In the lab, undoped CdTe (phase not stated) shows a band gap of 1.5 eV (bulk crystal).
Task: estimate the DFT-HSE06 result for a Rh dopant on a Cd site in cinnabar-type cadmium(II) telluride [P3_121] (1 in 12) (remark: doubtful: the run may have ended in a false, metastable or unconverged electronic or spin state).
Answer: calculated width of the largest electronic gap close to EF 0.291 eV, calculated highest occupied to lowest unoccupied eigenvalue gap 0.000 eV, total spin moment per cell 0.250 μB and maximum spin magnetic moment on a single atom 0.206 μB

Task: estimate the DFT-r2SCAN result for a Li dopant on a Hg site in HgZn3Se4 (mercury zinc selenide) [P3m1] (1 in 4).
Answer: calculated width of the largest electronic gap close to EF 1.194 eV and calculated highest occupied to lowest unoccupied eigenvalue gap 0.000 eV